{"formula": "near-interface O vacancy with H incorporated in an amorphous Al2O3/bixbyite In2O3(001) stack", "case": "distance from interface 1 into the amorphous Al2O3: 1.2 Å", "xc": "HISS", "remark": "one site in one model; one charge is only metastable; the passivant doesn't stay bonded at the defect; includes a wider rearrangement of the stack; its depth differs with its charge; the same calculation in HSE06 missed its lab check", "E(+3/+1) − E_V in bixbyite In2O3 [eV]": 3.69}